rev-vdW-DF2 predicts that hexafluorobutadiene adsorbed on bare TiN(111), ending in Ti (molecular adsorption, coverage 1.08 nm⁻²) (remark: at best metastable, as a reacted form is lower in r2SCAN+rVV10) has a shortest F-Ti bond length between adsorbate and surface of 2.33 Å.